Q: What does r2SCAN + SOC give for RbSrTaO4 in P2_1/m?
A: The valence-band spin splitting is 0.00 meV, the valence-band spin-splitting constant is 0.00 eV Å, the CB spin splitting is 0.00 meV and the conduction band spin splitting parameter αc is 0.00 eV Å.

Q: What does r2SCAN + SOC give for podlesnoite (BaCa2(CO3)2F2)?
A: The valence-band spin splitting is 0.00 meV, the valence-band spin-splitting constant is 0.00 eV Å, the CB spin splitting is 0.00 meV and the conduction band spin splitting parameter αc is 0.00 eV Å.